Within HSE06+D3, CsDyCdSe3 (space group Cmcm) is found to have an E_form of -1.58 eV per atom.
Within r²SCAN, Eu1 Ir2 Si2 (space group I4/mmm) is found to have an E_form of -1.05 eV per atom.